First-principles data

cubic diamond (Fd-3m) with 3.12% substitution of C by Ga (dopant density 5.5×10²¹ cm⁻³), periodic neutral impurities, r2SCAN lattice of the undoped host, spin-orbit coupling neglected | TASK on r²SCAN geometries (remark: not checked against measurements; its carriers are neither clearly free nor bound) | ΔE_CBM (doped minus undoped, host cores aligned): 0.255 eV | spectral weight retained by the conduction band edge: 86 % | percentage contribution of gallium to the conduction band minimum (CBM): 5.5 %
cubic diamond (Fd-3m) with 3.12% substitution of C by Al (dopant density 5.5×10²¹ cm⁻³), periodic neutral impurities, r2SCAN lattice of the undoped host, spin-orbit coupling neglected | HSE06 on r²SCAN geometries (remark: not checked against measurements; its carriers are neither clearly free nor bound) | ΔE_CBM (doped minus undoped, host cores aligned): 0.180 eV | spectral weight retained by the conduction band edge: 90 % | percentage contribution of aluminum to the conduction band minimum (CBM): 5.8 %
AlP (F-43m) with 6.25% of the P atoms replaced by Si (1.5×10²¹ cm⁻³), periodic neutral impurities, r2SCAN lattice of the undoped host, spin-orbit coupling neglected | LAK on r²SCAN geometries (remark: not checked against measurements; its carriers are neither clearly free nor bound) | ΔE_CBM (doped minus undoped, host cores aligned): 0.068 eV | spectral weight retained by the conduction band edge: 99 % | percentage contribution of silicon to the conduction band minimum (CBM): 2.1 %
osmium-doped 2H-WS₂ (P63/mmc) at a doping level of 7.7×10²⁰ atoms/cm³ (4.17% W-site substitution), bulk layered crystal, periodic neutral dopants, undoped r2SCAN+rVV10 lattice, site symmetry mm2, no SOC | LAK on r²SCAN+rVV10 geometries (remark: not checked against measurements) | ΔE_CBM (doped minus undoped, host cores aligned): -0.074 eV | spectral weight retained by the conduction band edge: 82 % | percentage contribution of osmium to the conduction band minimum (CBM): 5.4 %
cubic diamond (Fd-3m) with 1.56% substitution of C by Al (dopant density 2.8×10²¹ cm⁻³), periodic neutral impurities, r2SCAN lattice of the undoped host, spin-orbit coupling neglected | TASK on r²SCAN geometries (remark: not checked against measurements; its carriers are neither clearly free nor bound) | ΔE_CBM (doped minus undoped, host cores aligned): 0.094 eV | spectral weight retained by the conduction band edge: 92 % | percentage contribution of aluminum to the conduction band minimum (CBM): 1.9 %
GaN (P63mc) with Ca on 6.25% of the Ga sites (2.7×10²¹ cm⁻³), periodic array of neutral dopants, at the undoped r2SCAN lattice, no spin-orbit coupling | TASK on r²SCAN geometries (remark: not checked against measurements) | ΔE_CBM (doped minus undoped, host cores aligned): 0.129 eV | spectral weight retained by the conduction band edge: 94 % | percentage contribution of calcium to the conduction band minimum (CBM): 0.3 % | conduction-band-edge spin splitting ΔE_c (minority − majority): 0.024 eV
ZnSe (space group F-43m) doped with 6.9×10²⁰ cm⁻³ Sb occupying 3.12% of the Se sublattice, neutral impurities periodically arranged on sites of -43m symmetry, undoped crystal's r2SCAN cell dimensions, no spin-orbit interaction | TASK on r²SCAN geometries (remark: not checked against measurements; another form is close in energy, and other methods may prefer it; its carriers are neither clearly free nor bound) | ΔE_CBM (doped minus undoped, host cores aligned): 0.079 eV | spectral weight retained by the conduction band edge: 97 % | percentage contribution of antimony to the conduction band minimum (CBM): 1.1 % | conduction-band-edge spin splitting ΔE_c (minority − majority): 0.009 eV
BP (F-43m) with 6.25% of the B atoms replaced by Cd (2.7×10²¹ cm⁻³), periodic neutral impurities, r2SCAN lattice of the undoped host, spin-orbit coupling neglected | r²SCAN (remark: not checked against measurements; its carriers are neither clearly free nor bound) | ΔE_CBM (doped minus undoped, host cores aligned): 0.188 eV | spectral weight retained by the conduction band edge: 89 % | percentage contribution of cadmium to the conduction band minimum (CBM): 5.5 %
β-Ga₂O₃ (C2/m) with 5.56% Se occupancy of the O sublattice (N_Se = 3.2×10²¹ cm⁻³), neutral dopant superlattice, 3 Ga nearest neighbors, 1 of them tetrahedrally coordinated, lattice fixed at the undoped r2SCAN value, without SOC | TASK on r²SCAN geometries (remark: not checked against measurements) | ΔE_CBM (doped minus undoped, host cores aligned): 0.247 eV | spectral weight retained by the conduction band edge: 92 % | percentage contribution of selenium to the conduction band minimum (CBM): 2.7 %
AlP (space group F-43m) doped with 7.6×10²⁰ cm⁻³ Si occupying 3.12% of the P sublattice, neutral impurities periodically arranged on sites of -43m symmetry, undoped crystal's r2SCAN cell dimensions, no spin-orbit interaction | LAK on r²SCAN geometries (remark: not checked against measurements; another form is close in energy, and other methods may prefer it; its carriers are neither clearly free nor bound) | ΔE_CBM (doped minus undoped, host cores aligned): 0.030 eV | spectral weight retained by the conduction band edge: 100 % | percentage contribution of silicon to the conduction band minimum (CBM): 1.0 % | conduction-band-edge spin splitting ΔE_c (minority − majority): 0.007 eV